Relaxed structures from a DFT study of La on Hf's site next to La on Hf's site in HfO2 (Pca21)

They can include metastable forms and reference structures, such as a clean host or a free molecule. Learned potentials proposed many of the starting structures, and made any amorphous part.

A periodic cell (Hf46La2O96), relaxed in HSE06:
144
Lattice="-5.245 -10.0681 5.0615 -5.245 5.0341 -10.1229 5.245 -5.0341 -10.1229" pbc="T T T"
Hf -0.16 -1.176 -17.709
O -1.346 -4.812 -16.465
O -1.397 0.204 -16.422
O -0.713 -2.165 -15.905
Hf -2.42 -6.156 -15.2
Hf 0.171 -3.862 -15.209
Hf -2.434 -1.152 -15.148
O -3.851 -5.223 -13.865
O -1.235 -4.819 -13.919
O -3.839 -0.188 -13.92
O -1.212 0.2 -13.899
O -1.911 -7.216 -13.405
O 0.643 -2.908 -13.37
O -4.526 -2.852 -13.319
O -1.931 -2.148 -13.341
O -4.465 -7.812 -13.151
Hf -0.197 -6.23 -12.683
Hf 2.41 -3.92 -12.747
Hf -2.789 -8.885 -12.612
Hf -5.419 -6.136 -12.587
Hf -2.777 -3.851 -12.619
Hf -0.165 -1.183 -12.647
Hf -2.783 1.175 -12.631
O 3.738 -4.942 -11.489
O -4.034 -10.258 -11.359
O -1.388 -9.888 -11.396
O 1.164 -5.262 -11.415
O -1.417 -4.854 -11.382
O -4.006 -0.2 -11.387
O -1.389 0.185 -11.382
O -4.019 -5.211 -11.344
O 1.977 -2.977 -10.896
O -5.915 -2.163 -10.858
O -5.928 -7.191 -10.798
O -0.723 -7.193 -10.85
O -3.303 -2.874 -10.805
O -0.668 -2.182 -10.837
O -3.296 2.146 -10.807
O -3.289 -7.933 -10.733
Hf 0.169 -8.861 -10.151
Hf 0.149 -3.927 -10.175
Hf -2.464 -11.246 -10.117
Hf -5.075 -8.896 -10.113
Hf -2.462 -6.219 -10.088
Hf 2.769 -6.229 -10.141
Hf -5.07 -3.849 -10.094
Hf -2.44 -1.17 -10.122
Hf -5.059 1.183 -10.126
O -1.341 -9.735 -8.909
O 1.351 -5.206 -8.864
O -3.821 -0.206 -8.865
O -6.39 0.17 -8.866
O -1.247 0.203 -8.866
O -3.882 -10.294 -8.824
O -3.845 -5.23 -8.839
O -6.454 -4.858 -8.836
O 3.912 -4.935 -8.786
O -1.203 -4.827 -8.845
O 0.908 -2.648 -8.536
O -2.016 -12.332 -8.408
O -7.189 -2.172 -8.353
O -4.532 -7.923 -8.272
O 0.694 -7.88 -8.318
O -7.142 -7.226 -8.3
O 3.344 -7.228 -8.336
O -4.534 -2.873 -8.298
O -1.88 -2.198 -8.317
O -4.541 2.174 -8.317
O -1.957 -7.164 -8.249
La 0.041 -11.292 -7.765
Hf -2.846 -8.9 -7.603
Hf 2.494 -8.84 -7.56
Hf -5.418 -6.208 -7.576
Hf -0.192 -6.236 -7.569
Hf -8.016 -3.933 -7.625
Hf -2.791 -3.878 -7.579
Hf 2.448 -3.942 -7.567
Hf -5.406 -1.179 -7.599
Hf -0.223 -1.14 -7.58
Hf -2.809 1.182 -7.609
O -9.185 -5.292 -6.368
O -4.009 -0.201 -6.35
O -1.41 0.179 -6.357
O -4.03 -10.28 -6.271
O -4.024 -5.241 -6.325
O 1.196 -5.203 -6.332
O -1.412 -4.866 -6.315
O -6.627 -4.823 -6.308
O 1.346 -10.108 -6.233
O -1.306 -9.953 -6.161
O -8.584 -2.667 -5.991
O -3.326 -7.924 -5.773
O 1.899 -7.801 -5.761
O -0.735 -7.269 -5.781
O -5.961 -7.177 -5.775
O -3.329 -2.889 -5.792
O 1.907 -2.868 -5.816
O -0.705 -2.2 -5.831
O -5.935 -2.146 -5.776
O -3.349 2.169 -5.806
O -1.096 -11.317 -5.713
La 0.026 -13.733 -5.056
Hf -5.104 -8.842 -5.053
Hf -2.466 -6.217 -5.055
Hf -5.085 -3.862 -5.064
Hf -2.459 -1.201 -5.08
Hf 0.216 -8.873 -4.961
Hf -7.727 -6.177 -5.045
Hf 0.162 -3.856 -5.036
Hf -2.901 -11.442 -4.722
O -1.241 0.119 -3.862
O -3.844 -5.21 -3.818
O -1.216 -4.856 -3.814
O -6.47 -4.838 -3.799
O -3.88 -0.24 -3.844
O -3.97 -10.13 -3.698
O -1.301 -9.824 -3.684
O -9.083 -5.211 -3.745
O -1.787 -12.363 -3.274
O -4.53 -7.835 -3.254
O -4.547 -2.873 -3.256
O -1.9 -2.215 -3.304
O -7.161 -7.201 -3.228
O -1.918 -7.153 -3.218
O 0.698 -2.908 -3.219
Hf -2.798 -3.863 -2.554
Hf -2.779 -8.828 -2.485
Hf -5.423 -6.184 -2.522
Hf -0.153 -6.173 -2.531
Hf -0.156 -1.178 -2.535
O -4.011 -10.279 -1.276
O -4.017 -5.224 -1.292
O -1.373 -4.814 -1.288
O -1.408 -9.861 -1.201
O -3.345 -2.844 -0.777
O -3.322 -7.886 -0.681
O -5.918 -7.192 -0.658
O -0.699 -2.164 -0.709
Hf -2.446 -11.273 0.003
Hf -5.075 -8.961 -0.034
Hf -2.386 -6.185 -0.036
O -3.664 -5.032 1.141
O -3.835 -10.417 1.225
O -4.566 -8.259 1.802

A periodic cell (Hf46La2O96, charge -2), relaxed in HSE06:
144
Lattice="-5.245 -10.0681 5.0615 -5.245 5.0341 -10.1229 5.245 -5.0341 -10.1229" pbc="T T T"
Hf -0.138 -1.247 -17.658
O -1.394 -4.863 -16.46
O -1.282 0.055 -16.314
O -0.722 -2.257 -15.868
Hf -2.418 -6.192 -15.186
Hf 0.19 -3.89 -15.18
Hf -2.463 -1.195 -15.142
O -3.85 -5.234 -13.924
O -1.213 -4.828 -13.908
O -3.843 -0.204 -13.865
O -1.232 0.213 -13.865
O -1.891 -7.21 -13.387
O -4.537 -2.875 -13.355
O 0.691 -2.867 -13.379
O -1.932 -2.168 -13.344
O -4.447 -7.85 -13.063
Hf 2.44 -3.851 -12.653
Hf -2.761 -8.898 -12.604
Hf -0.167 -6.207 -12.647
Hf -5.408 -6.134 -12.65
Hf -2.794 -3.863 -12.644
Hf -0.182 -1.171 -12.65
Hf -2.8 1.189 -12.625
O -3.99 -10.274 -11.355
O -1.362 -9.881 -11.393
O -4.012 -5.227 -11.356
O 1.171 -5.197 -11.41
O 3.707 -4.979 -11.445
O -1.423 -4.852 -11.388
O -4.023 -0.214 -11.367
O -1.405 0.199 -11.368
O -6.055 -7.262 -10.918
O 1.907 -2.838 -10.856
O -0.736 -2.171 -10.87
O -0.707 -7.201 -10.837
O -3.328 -2.873 -10.828
O -5.936 -2.18 -10.842
O -3.293 2.122 -10.761
O -3.279 -7.943 -10.692
Hf -2.459 -11.245 -10.15
Hf -5.074 -8.912 -10.121
Hf 0.177 -8.889 -10.137
Hf 2.762 -6.252 -10.069
Hf -2.45 -6.198 -10.094
Hf -5.066 -3.854 -10.104
Hf 0.156 -3.857 -10.132
Hf -2.458 -1.171 -10.123
Hf -5.075 1.159 -10.12
O -3.863 -10.267 -8.857
O -1.259 -9.845 -8.908
O 1.277 -5.326 -8.907
O -6.458 -4.847 -8.855
O -3.846 -0.216 -8.853
O -6.455 0.153 -8.864
O -1.226 0.2 -8.864
O -3.852 -5.226 -8.841
O 4.033 -5.109 -8.808
O -1.257 -4.805 -8.849
O -1.937 -12.251 -8.41
O 0.597 -2.767 -8.412
O -4.583 -7.881 -8.3
O 0.666 -7.936 -8.277
O 3.321 -7.314 -8.288
O -1.924 -7.155 -8.269
O -4.548 -2.883 -8.298
O -7.133 -2.192 -8.341
O -1.975 -2.132 -8.289
O -4.543 2.116 -8.299
O -7.18 -7.161 -8.238
Hf -0.191 -11.194 -7.694
Hf -2.823 -8.851 -7.636
Hf 2.439 -8.934 -7.58
Hf -5.414 -6.189 -7.556
Hf -0.158 -6.186 -7.579
Hf -8.035 -3.863 -7.589
Hf -2.785 -3.853 -7.58
Hf -5.401 -1.181 -7.593
Hf -0.196 -1.148 -7.602
Hf -2.791 1.166 -7.603
La 2.547 -3.746 -7.534
O -4.046 -10.218 -6.354
O -1.407 -9.725 -6.388
O -9.168 -5.332 -6.379
O 1.194 -10.262 -6.345
O -4.016 -5.214 -6.316
O -6.611 -4.804 -6.319
O -1.413 -4.835 -6.318
O -4.003 -0.203 -6.332
O -1.4 0.209 -6.322
O 1.164 -5.275 -6.22
O -0.852 -12.068 -6.054
O -8.437 -2.782 -5.878
O -3.345 -7.876 -5.79
O 1.926 -7.919 -5.76
O -5.94 -7.178 -5.753
O -3.313 -2.871 -5.764
O -0.71 -2.176 -5.801
O -3.338 2.169 -5.809
O -0.703 -7.172 -5.727
O -5.879 -2.128 -5.749
O 1.847 -2.828 -5.463
Hf -2.44 -11.137 -5.164
Hf -5.082 -8.877 -5.061
Hf 0.166 -8.874 -5.092
Hf -7.706 -6.189 -5.051
Hf -2.45 -6.208 -5.059
Hf -5.067 -3.848 -5.05
Hf -2.433 -1.179 -5.061
La 0.076 -13.803 -5.012
Hf 0.144 -3.861 -4.995
O -3.837 -10.234 -3.812
O -1.243 -9.758 -3.826
O -3.833 -5.218 -3.799
O -6.434 -4.85 -3.798
O -1.23 -4.859 -3.776
O -3.828 -0.202 -3.797
O -1.211 0.185 -3.8
O -8.989 -5.279 -3.692
O -1.639 -12.156 -3.58
O -4.531 -7.896 -3.253
O -1.91 -2.205 -3.288
O -7.138 -7.224 -3.226
O -1.938 -7.172 -3.213
O -4.533 -2.87 -3.222
O 0.646 -2.921 -3.105
Hf -2.792 -8.886 -2.542
Hf -5.407 -6.209 -2.538
Hf -0.164 -6.216 -2.524
Hf -2.786 -3.873 -2.53
Hf -0.187 -1.185 -2.486
O -4.013 -10.276 -1.282
O -1.39 -9.876 -1.271
O -4.014 -5.241 -1.276
O -1.4 -4.859 -1.262
O -3.317 -7.918 -0.713
O -5.934 -7.196 -0.72
O -3.334 -2.887 -0.724
O -0.711 -2.206 -0.703
Hf -5.077 -8.899 0.002
Hf -2.437 -6.224 -0.006
Hf -2.456 -11.209 0.063
O -3.83 -5.218 1.226
O -3.866 -10.244 1.252
O -4.535 -7.884 1.796

A periodic cell (Hf46La2O96), relaxed in DD-r2SCAN (21.2% exact exchange):
144
Lattice="-5.2256 -10.0338 5.043 -5.2256 5.0169 -10.086 5.2256 -5.0169 -10.086" pbc="T T T"
Hf -0.16 -1.161 -17.649
O -1.336 -4.788 -16.404
O -1.386 0.214 -16.366
O -0.705 -2.146 -15.836
Hf 0.169 -3.845 -15.152
Hf -2.412 -6.13 -15.142
Hf -2.428 -1.14 -15.097
O -1.238 -4.793 -13.868
O -3.833 -0.191 -13.87
O -1.217 0.21 -13.851
O -3.844 -5.211 -13.817
O -1.912 -7.181 -13.344
O -4.52 -2.851 -13.262
O 0.631 -2.902 -13.307
O -1.935 -2.13 -13.282
O -4.461 -7.796 -13.083
Hf 2.4 -3.905 -12.699
Hf -2.779 -8.855 -12.566
Hf -0.196 -6.201 -12.634
Hf -2.767 -3.837 -12.573
Hf -0.169 -1.174 -12.602
Hf -2.773 1.172 -12.585
Hf -5.399 -6.113 -12.541
O 3.723 -4.93 -11.453
O -1.376 -9.846 -11.35
O 1.164 -5.237 -11.373
O -4.011 -10.227 -11.319
O -3.998 -5.196 -11.305
O -1.408 -4.83 -11.342
O -3.986 -0.203 -11.346
O -1.381 0.193 -11.341
O -0.714 -7.156 -10.797
O 1.99 -2.96 -10.843
O -3.288 -2.868 -10.755
O -0.665 -2.165 -10.79
O -5.888 -2.146 -10.805
O -3.275 2.131 -10.751
O -3.27 -7.91 -10.682
O -5.898 -7.154 -10.741
Hf -2.458 -11.202 -10.076
Hf -5.057 -8.865 -10.08
Hf 0.167 -8.827 -10.113
Hf -2.454 -6.192 -10.053
Hf 2.754 -6.204 -10.102
Hf 0.151 -3.903 -10.134
Hf -5.053 -3.836 -10.058
Hf -2.435 -1.162 -10.086
Hf -5.041 1.181 -10.088
O -1.342 -9.688 -8.868
O -3.877 -10.258 -8.796
O -3.84 -5.214 -8.807
O 1.338 -5.19 -8.831
O 3.888 -4.906 -8.758
O -6.439 -4.835 -8.806
O -1.206 -4.8 -8.814
O -3.813 -0.208 -8.832
O -6.372 0.177 -8.833
O -1.247 0.207 -8.834
O 0.898 -2.642 -8.498
O -2.024 -12.271 -8.354
O 0.686 -7.854 -8.277
O -7.123 -7.191 -8.255
O 3.325 -7.189 -8.294
O -4.528 -2.869 -8.255
O -7.182 -2.152 -8.309
O -1.882 -2.181 -8.276
O -4.531 2.163 -8.272
O -4.522 -7.9 -8.23
O -1.96 -7.127 -8.206
La 0.05 -11.26 -7.748
Hf -2.841 -8.866 -7.575
Hf -7.986 -3.922 -7.596
Hf -2.781 -3.864 -7.551
Hf -5.388 -1.171 -7.57
Hf -0.217 -1.135 -7.556
Hf -2.799 1.178 -7.579
Hf 2.487 -8.806 -7.532
Hf -5.399 -6.182 -7.548
Hf -0.193 -6.209 -7.543
Hf 2.433 -3.92 -7.543
O -4.019 -10.246 -6.253
O -9.142 -5.284 -6.347
O -4.002 -5.23 -6.302
O 1.195 -5.189 -6.308
O -6.597 -4.799 -6.286
O -1.401 -4.844 -6.291
O -3.99 -0.203 -6.327
O -1.397 0.188 -6.334
O 1.344 -10.071 -6.216
O -1.315 -9.975 -6.116
O -8.535 -2.665 -5.957
O -0.733 -7.246 -5.754
O -3.312 -2.886 -5.76
O 1.904 -2.864 -5.78
O -0.698 -2.183 -5.803
O -3.327 2.156 -5.767
O -3.302 -7.911 -5.736
O 1.896 -7.779 -5.724
O -5.929 -7.142 -5.739
O -5.904 -2.128 -5.741
O -1.007 -11.314 -5.638
La 0.017 -13.675 -5.051
Hf -2.454 -1.192 -5.065
Hf -5.089 -8.814 -5.032
Hf -7.7 -6.153 -5.024
Hf -2.458 -6.194 -5.036
Hf -5.068 -3.848 -5.044
Hf 0.158 -3.842 -5.016
Hf 0.211 -8.847 -4.943
Hf -2.858 -11.373 -4.726
O -1.253 0.124 -3.851
O -3.839 -5.197 -3.803
O -6.453 -4.815 -3.783
O -1.219 -4.836 -3.801
O -3.875 -0.243 -3.829
O -3.951 -10.096 -3.69
O -1.306 -9.779 -3.672
O -9.056 -5.196 -3.733
O -1.897 -2.203 -3.287
O -1.796 -12.3 -3.238
O -4.524 -7.816 -3.222
O -7.139 -7.167 -3.197
O -1.921 -7.118 -3.19
O -4.538 -2.868 -3.232
O 0.686 -2.905 -3.191
Hf -2.773 -8.797 -2.471
Hf -5.402 -6.158 -2.508
Hf -0.153 -6.15 -2.521
Hf -2.788 -3.85 -2.545
Hf -0.158 -1.17 -2.526
O -3.99 -10.246 -1.274
O -3.994 -5.211 -1.287
O -1.362 -4.788 -1.284
O -1.397 -9.818 -1.198
O -3.33 -2.835 -0.769
O -3.308 -7.867 -0.652
O -0.691 -2.149 -0.693
O -5.886 -7.155 -0.625
Hf -2.438 -11.231 0.001
Hf -5.06 -8.936 -0.028
Hf -2.378 -6.156 -0.038
O -3.65 -5.004 1.131
O -3.831 -10.389 1.214
O -4.581 -8.267 1.836

A periodic cell (Hf46La2O96, charge -2), relaxed in DD-r2SCAN (21.2% exact exchange):
144
Lattice="-5.2256 -10.0338 5.043 -5.2256 5.0169 -10.086 5.2256 -5.0169 -10.086" pbc="T T T"
Hf -0.137 -1.239 -17.597
O -1.381 -4.838 -16.403
O -1.271 0.058 -16.26
O -3.301 -2.883 -15.814
O -0.713 -2.241 -15.798
Hf -2.41 -6.166 -15.133
Hf 0.188 -3.879 -15.127
Hf -2.456 -1.188 -15.09
O -3.845 -5.224 -13.876
O -1.218 -4.805 -13.861
O -3.839 -0.21 -13.817
O -1.236 0.219 -13.82
O -1.895 -7.177 -13.327
O -4.529 -2.875 -13.294
O 0.68 -2.865 -13.319
O -1.934 -2.152 -13.285
O -4.445 -7.836 -12.989
Hf -2.751 -8.87 -12.558
Hf -0.168 -6.183 -12.603
Hf -5.387 -6.108 -12.603
Hf -2.783 -3.851 -12.6
Hf 2.43 -3.84 -12.61
Hf -0.182 -1.164 -12.608
Hf -2.791 1.185 -12.584
O -1.351 -9.843 -11.355
O 1.172 -5.185 -11.369
O 3.695 -4.96 -11.408
O -3.969 -10.244 -11.316
O -3.989 -5.214 -11.316
O -1.411 -4.829 -11.349
O -4.001 -0.218 -11.33
O -1.394 0.206 -11.332
O -6.032 -7.229 -10.866
O -0.699 -7.169 -10.788
O -3.309 -2.87 -10.777
O 1.909 -2.835 -10.804
O -5.908 -2.164 -10.791
O -0.727 -2.155 -10.821
O -3.275 2.108 -10.71
O -3.258 -7.923 -10.637
Hf -2.452 -11.205 -10.114
Hf -5.056 -8.881 -10.088
Hf 0.175 -8.86 -10.102
Hf -2.441 -6.173 -10.058
Hf -5.048 -3.842 -10.069
Hf 0.155 -3.845 -10.098
Hf -2.45 -1.164 -10.089
Hf -5.057 1.154 -10.087
Hf 2.749 -6.228 -10.035
O -1.264 -9.804 -8.88
O 1.265 -5.312 -8.876
O -3.858 -10.238 -8.828
O -3.846 -5.213 -8.811
O 4.013 -5.09 -8.78
O -6.443 -4.823 -8.825
O -1.26 -4.783 -8.82
O -3.841 -0.221 -8.825
O -6.44 0.16 -8.835
O -1.23 0.205 -8.836
O -1.938 -12.2 -8.368
O 0.58 -2.765 -8.372
O -4.575 -7.86 -8.261
O -4.539 -2.88 -8.256
O -7.114 -2.175 -8.3
O -4.534 2.1 -8.259
O 0.656 -7.916 -8.236
O 3.301 -7.281 -8.245
O -7.161 -7.125 -8.191
O -1.925 -7.121 -8.227
O -1.977 -2.114 -8.247
Hf -0.192 -11.151 -7.671
Hf 2.431 -8.905 -7.556
Hf -2.814 -8.821 -7.613
Hf -0.158 -6.164 -7.551
Hf -8.006 -3.85 -7.563
Hf -2.775 -3.84 -7.553
Hf -5.382 -1.174 -7.568
Hf -0.197 -1.139 -7.577
Hf -2.782 1.16 -7.579
Hf -5.394 -6.164 -7.529
La 2.538 -3.725 -7.508
O -1.395 -9.681 -6.372
O -9.129 -5.319 -6.358
O -4.026 -10.186 -6.336
O 1.199 -10.234 -6.325
O -3.995 -5.201 -6.295
O -6.581 -4.781 -6.299
O -1.402 -4.814 -6.297
O -3.981 -0.208 -6.313
O -1.387 0.216 -6.303
O 1.164 -5.263 -6.199
O -0.842 -12.008 -6.026
O -3.328 -7.856 -5.759
O -8.393 -2.781 -5.845
O -0.7 -2.16 -5.77
O -3.319 2.153 -5.777
O -5.911 -7.144 -5.719
O -0.695 -7.14 -5.692
O -3.295 -2.868 -5.732
O -5.85 -2.11 -5.716
O 1.85 -2.831 -5.416
Hf -2.434 -11.091 -5.149
Hf 0.164 -8.846 -5.076
La 0.073 -13.75 -4.997
Hf -5.066 -8.848 -5.045
Hf -7.679 -6.167 -5.034
Hf -2.444 -6.185 -5.041
Hf 0.14 -3.852 -4.976
Hf -5.051 -3.836 -5.033
Hf -2.425 -1.173 -5.045
O -3.832 -10.206 -3.8
O -1.249 -9.716 -3.817
O -3.828 -5.205 -3.787
O -6.419 -4.827 -3.786
O -1.235 -4.838 -3.765
O -3.823 -0.207 -3.785
O -1.217 0.192 -3.79
O -8.963 -5.267 -3.68
O -1.634 -12.102 -3.566
O -1.911 -2.191 -3.268
O -4.522 -7.877 -3.229
O -7.118 -7.192 -3.202
O -1.94 -7.139 -3.188
O -4.525 -2.868 -3.198
O 0.632 -2.92 -3.079
Hf -2.783 -8.857 -2.533
Hf -5.387 -6.185 -2.53
Hf -0.164 -6.193 -2.516
Hf -2.776 -3.861 -2.522
Hf -0.188 -1.179 -2.479
O -3.989 -10.252 -1.278
O -1.377 -9.835 -1.269
O -3.993 -5.229 -1.274
O -1.389 -4.837 -1.261
O -3.299 -7.9 -0.698
O -5.905 -7.163 -0.704
O -3.316 -2.885 -0.711
O -0.705 -2.192 -0.69
Hf -5.06 -8.87 0.001
Hf -2.43 -6.2 -0.009
Hf -2.45 -11.169 0.065
O -3.863 -10.215 1.248
O -3.823 -5.204 1.217
O -4.527 -7.864 1.803

A periodic cell (Hf46La2O96), relaxed in r2SCAN:
144
Lattice="-5.2462 -10.0603 5.0588 -5.2462 5.0301 -10.1176 5.2462 -5.0301 -10.1176" pbc="T T T"
Hf -0.162 -1.166 -17.706
O -1.344 -4.798 -16.454
O -1.396 0.217 -16.416
O -0.705 -2.151 -15.885
Hf -2.42 -6.145 -15.191
Hf 0.171 -3.855 -15.202
Hf -2.437 -1.142 -15.146
O -3.853 -5.226 -13.856
O -1.238 -4.804 -13.91
O -3.844 -0.193 -13.912
O -1.218 0.213 -13.892
O -1.922 -7.2 -13.384
O 0.634 -2.909 -13.35
O -4.538 -2.855 -13.303
O -1.943 -2.137 -13.326
O -4.482 -7.817 -13.122
Hf -0.198 -6.218 -12.676
Hf 2.41 -3.915 -12.742
Hf -2.79 -8.878 -12.608
Hf -5.422 -6.126 -12.58
Hf -2.778 -3.846 -12.615
Hf -0.17 -1.178 -12.645
Hf -2.786 1.175 -12.626
O 3.734 -4.942 -11.488
O -4.031 -10.256 -11.354
O -1.387 -9.871 -11.384
O 1.165 -5.253 -11.408
O -1.418 -4.842 -11.376
O -4.007 -0.205 -11.379
O -1.391 0.195 -11.375
O -4.018 -5.211 -11.337
O 1.995 -2.966 -10.88
O -5.919 -7.173 -10.771
O -0.715 -7.176 -10.83
O -3.3 -2.874 -10.789
O -5.91 -2.152 -10.839
O -0.669 -2.173 -10.825
O -3.287 2.137 -10.784
O -3.282 -7.93 -10.715
Hf 0.15 -3.914 -10.169
Hf -2.468 -11.232 -10.111
Hf -5.078 -8.89 -10.116
Hf 0.168 -8.851 -10.147
Hf -2.464 -6.208 -10.086
Hf 2.765 -6.22 -10.137
Hf -5.072 -3.845 -10.091
Hf -2.444 -1.165 -10.12
Hf -5.06 1.184 -10.122
O -1.348 -9.707 -8.894
O 1.346 -5.208 -8.859
O -3.824 -0.21 -8.858
O -6.393 0.179 -8.858
O -1.246 0.21 -8.861
O -3.89 -10.289 -8.823
O -3.851 -5.229 -8.832
O 3.906 -4.915 -8.784
O -6.46 -4.845 -8.831
O -1.207 -4.809 -8.84
O 0.895 -2.653 -8.523
O -2.032 -12.304 -8.382
O -4.541 -7.919 -8.258
O 0.686 -7.877 -8.301
O -7.153 -7.21 -8.278
O 3.335 -7.208 -8.319
O -4.547 -2.876 -8.281
O -7.209 -2.159 -8.335
O -1.892 -2.187 -8.301
O -4.551 2.169 -8.297
O -1.969 -7.144 -8.232
La 0.044 -11.286 -7.771
Hf -2.857 -8.887 -7.603
Hf 2.497 -8.83 -7.557
Hf -5.422 -6.197 -7.574
Hf -0.195 -6.226 -7.571
Hf -8.017 -3.933 -7.625
Hf -2.792 -3.874 -7.577
Hf 2.439 -3.932 -7.568
Hf -5.409 -1.174 -7.596
Hf -0.218 -1.139 -7.583
Hf -2.81 1.182 -7.605
O -9.18 -5.302 -6.367
O -1.406 0.191 -6.353
O -4.04 -10.274 -6.273
O -4.022 -5.246 -6.319
O 1.194 -5.204 -6.327
O -1.411 -4.857 -6.308
O -6.626 -4.81 -6.304
O -4.009 -0.205 -6.346
O 1.347 -10.098 -6.233
O -1.327 -10 -6.126
O -8.564 -2.675 -5.975
O -3.311 -7.933 -5.754
O -0.734 -7.269 -5.773
O -5.95 -7.162 -5.757
O -3.323 -2.893 -5.777
O 1.913 -2.873 -5.795
O -0.698 -2.19 -5.821
O -5.926 -2.134 -5.758
O -3.339 2.162 -5.786
O 1.906 -7.798 -5.742
O -0.999 -11.364 -5.639
La 0.023 -13.715 -5.068
Hf -5.107 -8.839 -5.051
Hf -2.468 -6.209 -5.054
Hf -5.087 -3.857 -5.063
Hf -2.462 -1.194 -5.083
Hf 0.214 -8.87 -4.958
Hf -7.728 -6.17 -5.044
Hf 0.158 -3.852 -5.035
Hf -2.866 -11.405 -4.744
O -1.252 0.126 -3.861
O -3.85 -5.212 -3.814
O -6.474 -4.826 -3.794
O -1.221 -4.847 -3.812
O -3.886 -0.246 -3.84
O -3.959 -10.123 -3.701
O -1.301 -9.796 -3.676
O -9.087 -5.212 -3.744
O -1.907 -2.209 -3.296
O -1.812 -12.326 -3.236
O -4.543 -7.835 -3.234
O -7.17 -7.186 -3.207
O -1.931 -7.136 -3.2
O -4.558 -2.876 -3.241
O 0.686 -2.912 -3.201
Hf -2.8 -3.86 -2.555
Hf -2.783 -8.82 -2.482
Hf -5.424 -6.174 -2.52
Hf -0.154 -6.165 -2.531
Hf -0.159 -1.173 -2.537
O -4.01 -10.276 -1.277
O -4.016 -5.227 -1.289
O -1.372 -4.798 -1.286
O -1.407 -9.842 -1.197
O -3.341 -2.842 -0.77
O -3.319 -7.887 -0.655
O -0.692 -2.153 -0.693
O -5.91 -7.175 -0.629
Hf -2.447 -11.261 -0.002
Hf -5.078 -8.957 -0.032
Hf -2.387 -6.174 -0.039
O -3.661 -5.019 1.137
O -3.841 -10.419 1.22
O -4.595 -8.283 1.837
